{"compound": "β-Si₃N₄(0001) terminated with 6.0 NH₂/nm² and 6.0 NH/nm²", "system": "etch step (*N)2(*NH)SiF + HF(g) + HF(g) → (*N)(*NH)SiF2 + *NH + HF(g) (HF breaking the Si-N back bond (to *N), with a second HF as the proton's relay), A = 1.50 nm² per surface cell", "method": "r2SCAN+rVV10", "remark": "the saddle covers only part of the step", "lower bound for the TS imaginary mode (magnitude) [cm^-1]": 69}
{"compound": "clean a-InGaZnO₄ slab", "system": "C atom (bonded to 3 H and Al; one of 2 alike) of intact adsorbed AlMe2(OiPr), surface coverage 0.86 nm⁻²", "method": "PBEsol ΔSCF on r2SCAN+rVV10 geometries", "remark": "its lab check passed, but had no case like this; one small patch, and a learned potential made the glass", "BE(C 1s) relative to E_vac of the surface prior to adsorption (single-line experimental calibration) [eV]": 288.84}
{"compound": "model native oxide of Mo: a-MoO₃, 4.1 OH nm⁻²", "system": "reaction Ru(EtCp)(NC4H4) → RuC11H13N(H)* (in which the surface's O-H bond parts, with what it took from the surface in brackets; Ru(EtCp)(NC4H4) = (ethylcyclopentadienyl)(pyrrolyl)ruthenium), supercell area 1.46 nm², p_gas = 10 Pa", "method": "transition-state theory on rev-vdW-DF2//r2SCAN+rVV10", "remark": "this method missed its lab check on sticking probabilities; a higher saddle may lie on the way; no saddle was found; one patch of a glass that a learned potential made; the product can fall back, so it assumes a further step that takes 1 s", "log10 of the net rate per site in s⁻¹ at 150 °C, ignoring competing reactions": 3.9, "log10 of the net rate per site in s⁻¹ at 250 °C, ignoring competing reactions": 0.5, "log10 of the net rate per site in s⁻¹ at 350 °C, ignoring competing reactions": -1.9, "log10 of the net rate per site in s⁻¹ at 450 °C, ignoring competing reactions": -3.7}
{"compound": "bare Ru(0001)", "system": "surface Ru atom (bonded to 9 Ru, and to N of the adsorbate; 0.1 Å above the adsorbate-free surface's top heavy atom) beside intact adsorbed SiMe3(NMe2), coverage 0.99 per nm²", "method": "r2SCAN on r2SCAN+rVV10 geometries", "Bader atomic charge q(Ru) in the electronic ground state [e]": 0.07, "final-state partial charge on Ru from Bader analysis, including the charge of the core hole [e]": -0.20}
{"compound": "clean p(2×2) Ge(100) with tilted (buckled) surface dimers and adsorbed H₂O", "system": "non-dissociative adsorption, θ = 0.78 nm⁻²", "method": "ωB97M-V//r2SCAN+rVV10", "remark": "the same calculation in r2SCAN+rVV10 missed its lab check", "adsorption energy E_ads (negative = exothermic) [eV]": -0.69}
{"compound": "silanol-terminated SiO₂ (α-cristobalite, (101) face) with 4.9 single ≡Si–OH sites per nm²", "system": "surface O atom (bonded to Si, and to Zr of the adsorbate; 0.3 Å below the adsorbate-free surface's top heavy atom) beside the adsorbed product of the step O-Zr(NMe2)3* + NH3 → O-Zr(NH2)(NMe2)2* + HNMe2 (earlier: Zr(NMe2)4 binds at O-H and loses NMe2 as HNMe2), surface coverage 0.61 nm⁻²", "method": "r2SCAN+rVV10", "remark": "the product may have lower forms", "r(O-Si) [Å]": 1.59, "O(surface)-Zr(adsorbate) bond distance [Å]": 2.00}
{"compound": "amorphous Ga-Zn oxide (Ga:Zn = 1:1)", "system": "Ga atom (bonded to 4 O; 3.88 Å from the defect) at an O vacancy (charge +2; the missing O was bonded to 2 Ga and 1 Zn; nearest metals Zn at 2.7 Å, Ga at 2.7 Å, Ga at 3.1 Å, Zn at 3.7 Å and Ga at 3.8 Å)", "method": "LAK on r2SCAN geometries", "remark": "such values missed their lab check; a learned potential made the glass; the sign means little, as η is near 1", "⁷¹Ga QCC (C_Q) [MHz]": -21.6}
{"compound": "hexagonal La₂O₃", "space_group": "#164", "system": "vacancy-N pair (V_La–N_O), charge +1, spin 1/2, on the O site with 4 La at a mean 2.39 Å, about C1 symmetry, nucleus: La with 7 O at 2.36 to 2.67 Å, 3.93 Å from the atom with the most spin", "method": "PBEsol on HSE06 geometries", "site spin magnetisation (Voronoi-cell integration) [electrons]": 0.009}
{"compound": "CH₃NHCH₂* → CH₃NHCH* + H* on Al/Co-terminated CoAl(110)", "method": "optB88-vdW//rev-vdW-DF2", "remark": "not checked against measurements", "ΔE of reaction with adsorbates at infinite separation [eV]": -0.28}
{"compound": "bare copper(111)", "system": "HfI4 adsorbed on a full inhibitor layer of ethanol (bound by EtOH → C2H5O* + ½ H2; 4.7 per nm²), slab cell with a surface area of 1.48 nm²", "method": "optB88-vdW//r2SCAN+rVV10", "remark": "not checked against measurements", "adsorption energy for molecular (undissociated) adsorption, negative if favorable [eV]": -0.62}
{"compound": "substitution step from [Si(OH)₄] + C₆H₆O₃ to [Si(C₆H₅O₃)(OH)₃] + H₂O in water", "system": "ligand, in any protonation state: maltolate", "method": "DLPNO-CCSD(T)/CBS//B3LYP-D4 plus ωB97M-V/SMD solvation with no outer waters", "remark": "not checked against measurements, and ωB97M-V/SMD's mean absolute error on binding constants is 8.1 log units", "log K at 25 °C": -2.1}
{"compound": "cubic CaF₂", "system": "Ru interstitial, under the most favourable growth conditions for the dopant, Δμ_Ru = 0 eV relative to the elemental phase", "method": "r2SCAN with HSE06 band edges", "remark": "a lower state may be missing; an unsure finite-size correction; not checked against measurements", "formation energy E_f of the defect with charge +4 for a Fermi level at the top of the valence band [eV]": -7.75, "formation energy E_f of the defect with charge +3 for a Fermi level at the top of the valence band [eV]": -6.57, "formation energy E_f of the defect with charge +2 for a Fermi level at the top of the valence band [eV]": -3.52, "formation energy E_f of the defect with charge -3 for a Fermi level at the top of the valence band [eV]": 32.98, "formation energy E_f of the defect with charge -4 for a Fermi level at the top of the valence band [eV]": 42.23}
{"compound": "rock salt AlN with Zn on 12.5% of the cation sites and Hf on 12.5% of the cation sites", "system": "stress-free, one quasi-random Al36Zn6Hf6N48 cell", "method": "r2SCAN+rVV10", "effective CN of Al": 5.8, "average bond length of Al [Å]": 2.045, "effective CN of Hf": 5.9, "average bond length of Hf [Å]": 2.141, "effective CN of Zn": 5.8, "average bond length of Zn [Å]": 2.151}
{"compound": "diamond cubic Si", "space_group": "#227", "system": "Cr-Ge pair (Crᵢ–Ge_Si), charge +1, spin 5/2, about C2v symmetry, nucleus: Si with 3 Si at 2.33 to 2.41 Å, 1 Ge at 2.46 Å and 1 Cr at 2.49 Å, 2.49 Å from the atom with the most spin, mean of 2 alike", "method": "HSE06", "remark": "the isotropic part lacks core polarization", "²⁹Si a_iso [MHz]": 8.26, "anisotropic ²⁹Si hyperfine constant b (A∥ = a + 2b) [MHz]": 0.67}
{"compound": "reaction [Cd(H₂O)₇]²⁺ ⇌ [Cd(OH)(H₂O)₅]⁺ + H₂O + H⁺ in aqueous solution", "method": "DLPNO-CCSD(T)/CBS//B3LYP-D4 plus ωB97M-V/SMD solvation with no outer waters and a literature proton hydration energy", "remark": "the same calculation in ωB97M-V/SMD missed its lab check; the method's mean absolute error on like measurements is 4.4 log units", "pK_a at 25 °C": 8.3}
{"compound": "cleavage of the TaBr₂–Cl bond in gas-phase TaClBr₂", "method": "r2SCAN-D4//ωB97X-D3(BJ)", "remark": "not checked against measurements; a ground state's spin is unsure", "bond dissociation energy at 0 K [eV]": 4.82}
{"compound": "bare NiAl(110)", "system": "C atom (in C3NiO3; bonded to O and Ni, and to Ni of the surface; one of 2 alike) of reacted Ni(CO)4 (split into C3NiO3 (on Al and Ni) and CO (on Ni)), coverage 1.08 per nm²", "method": "r2SCAN ΔSCF on r2SCAN+rVV10 geometries", "remark": "its lab check passed, but had no case like this; other products may be lower", "Fermi-referenced C 1s XPS binding energy calibrated to a single measured peak [eV]": 285.82}
{"compound": "[MoO₃(C₂H₄NO₂)(OH)]²⁻(aq)", "system": "distorted trigonal bipyramidal, singlet, ligand bound by 1 amine N; ligand, in any protonation state: glycinate", "method": "B3LYP-D4/C-PCM with no outer waters", "highest vibrational wavenumber in the harmonic approximation [cm^-1]": 3560}
{"compound": "a-InGaZnO (In:Ga:Zn = 2:1:3)", "system": "In atom (bonded to 5 O; 3.92 Å from the defect) at an O vacancy (charge 0; the missing O was bonded to 1 In, 2 Ga and 1 Zn; nearest metals Ga at 1.5 Å, In at 1.9 Å, Zn at 2.0 Å, Ga at 2.4 Å and In at 3.2 Å)", "method": "r2SCAN", "remark": "not checked against measurements; a learned potential made the glass; with the core hole its sign may differ", "In 1s binding energy shift in the initial-state approximation, relative to the In mean in the pristine film [eV]": 0.34, "In 1s binding energy shift in the initial-state approximation, relative to the same atom without the defect [eV]": 0.04}
{"compound": "aqueous cleavage of the Si-O bond of Si(OH)3-OH by water (helped by H3PO4)", "system": "3 additional explicit H₂O, etchant at 1 mol L⁻¹, alternative pathway (associative) rather than the lowest found", "method": "ωB97M-V/C-PCM//B3LYP-D4", "remark": "this method missed its lab check", "Δ‡G at 25 °C (greatest increase from the reactants or any preceding local minimum) [kJ/mol]": 94.2}
{"compound": "wurtzite ZnO", "space_group": "#186", "system": "vacancy-In pair (V_Zn–In_Zn), charge state 0, total spin 1/2, approximate point group C1", "method": "HSE06", "N↑ − N↓ summed over all In atoms [electrons]": 0.00, "N↑ − N↓ summed over all O atoms [electrons]": 0.98, "N↑ − N↓ summed over all Zn atoms [electrons]": 0.02}
{"compound": "the aqueous oxidation of the Si-Si bond of SiH2(OH)-SiH2F (a cluster model of silicon) by peracetic acid", "system": "3 further explicit waters, etchant at 1 mol/L, multistep oxidation", "method": "PBE0-D3(BJ)/SMD//B3LYP-D4", "remark": "this method missed its lab check; in ωB97M-V/SMD it lies below a neighboring minimum, so is no barrier from that side", "G_rel of the Si–O bond-forming, H-transfer transition state TS1 (25 °C, zero at separated reactants) [kJ/mol]": 19.2}
{"compound": "gas-phase dissociative ionization e⁻ + MnMe → Mn⁺ + CH3 + 2 e⁻", "method": "ωB97M-V//ωB97X-D3(BJ)", "remark": "not checked against measurements; a ground state's spin is unsure", "minimum energy thermochemically required for the reaction at 0 K [eV]": 8.75}
{"compound": "acidic hydrolysis of SiH₃-Cl with H₃O⁺ in aqueous solution (Si–Cl bond scission)", "system": "3 added explicit waters, c(etchant) = 1 mol/L, along the associative path", "method": "ωB97M-V/C-PCM//B3LYP-D4", "remark": "this method missed its lab check; probably too high, as the hydronium must stay beside the bond", "ΔG_RC relative to isolated reactants (T = 25 °C) [kJ/mol]": 35.7, "ΔG(INT) vs. separated reactants (adduct, 25 °C) [kJ/mol]": 60.5, "ΔG‡ of the second TS (Si–Cl scission with H transfer, 25 °C) measured from the separated reactants [kJ/mol]": 74.3, "relative Gibbs energy of the post-reaction complex (25 °C, separated reactants as zero) [kJ/mol]": 59.5}
{"compound": "α-Ga₂O₃", "system": "Au on the Ga site", "method": "r2SCAN with HSE06 band edges", "remark": "such peaks were too low in GaN", "emission peak energy for radiative hole capture in charge state 0 [eV]": 1.44}
{"compound": "formation of Mo(PF₃)₂* and N* from MoN(PF₃)₂* on the Mo/N-terminated β-Mo₂N(001) slab", "method": "optB88-vdW//rev-vdW-DF2", "remark": "the same calculation in rev-vdW-DF2 missed its lab check", "barrier height from the adsorbed reactant to the transition state [eV]": 0.46}
{"compound": "rutile SnO₂", "space_group": "#136", "system": "P interstitial", "method": "HSE06 + a hydrogenic model with r2SCAN's band mass", "remark": "a lower state may be missing; the host's gap may be too narrow; this method missed its lab check", "(3+/2+) triple donor level above the valence band [eV]": 2.64, "(3+/2+) triple donor level below the conduction band [eV]": 0.22, "(2+/1+) double donor level above the valence band [eV]": 2.76, "(2+/1+) double donor level below the conduction band [eV]": 0.10, "(1+/0) donor level above the valence band [eV]": 2.84, "(1+/0) donor level below the conduction band [eV]": 0.03}
{"compound": "isolated neutral Sr–Au atom pair", "system": "pair energy minus the sum of the isolated-atom energies, lowest state found", "method": "scalar-relativistic Hartree-Fock", "remark": "not checked against measurements", "interaction energy at a separation of 0.8 Å [eV]": 667.2, "interaction energy at a separation of 0.9 Å [eV]": 408.1, "interaction energy at a separation of 1 Å [eV]": 253.6, "interaction energy at a separation of 1.1 Å [eV]": 160.9, "interaction energy at a separation of 1.2 Å [eV]": 104.0, "interaction energy at a separation of 1.3 Å [eV]": 68.28}
{"compound": "HF on the Si-terminated (111) surface of NiSi₂", "method": "rev-vdW-DF2", "remark": "this method missed its lab check", "E_ads (negative if bound) [eV]": -0.19}
{"compound": "tetragonal niobium arsenide NbAs", "space_group": "#109", "system": "unsupported (001) film with a thickness of 1.77 nm, made, thickness 12 atomic layers, dissimilar faces, Nb-terminated upper face covered with ordered O adatoms (areal density 8.3 nm⁻²), T = 300 K, current flow along the less resistive in-plane <100> axis, decomposed by projection onto atom-centered spheres", "method": "r2SCAN", "fraction of the ballistic conductance carried by layer 6 from the top (As) [%]": 1.0, "fraction of the ballistic conductance carried by layer 7 from the top (Nb) [%]": 7.7, "fraction of the ballistic conductance carried by layer 8 from the top (As) [%]": 1.2, "fraction of the ballistic conductance carried by layer 9 from the top (Nb) [%]": 8.1, "fraction of the ballistic conductance carried by layer 10 from the top (As) [%]": 1.7, "fraction of the ballistic conductance carried by layer 11 from the top (Nb) [%]": 11.2}
{"compound": "bare molybdenum(110)", "system": "MoCl5 adsorbed on a full inhibitor layer of diethyl disulfide (bound by Et2S2 → 2 C2H5S*; 2.6 per nm²), less one molecule per cell,, slab cell with a surface area of 1.54 nm²", "method": "transition-state theory on r2SCAN+rVV10", "remark": "not checked against measurements; the inhibitors move aside, over an unknown barrier; with estimated vibrations", "activation energy for molecular desorption from the Arrhenius equation at 400 °C [eV]": 6.62, "log₁₀ of the Arrhenius prefactor for desorption of the intact molecule, in s⁻¹, at 400 °C": 18.1, "log10[k_des,mol (s⁻¹)] at 250 °C": -45.8, "log10[k_des,mol (s⁻¹)] at 400 °C": -31.5, "log10[k_des,mol (s⁻¹)] at 550 °C": -22.5}
{"compound": "dissociation of adsorbed CH₃N(CH₂)CH₃ into adsorbed CH₃N(CH)CH₃ and H on Co(0001)", "method": "harmonic transition-state theory on RPBE//rev-vdW-DF2", "log10 of the forward rate coefficient in s⁻¹ at 200 °C": 7.5, "log10 of the forward rate coefficient in s⁻¹ at 300 °C": 8.5, "log10 of the forward rate coefficient in s⁻¹ at 400 °C": 9.2, "log10 of the reverse rate constant in s⁻¹ at 300 °C, per site at unit coverages": 7.7}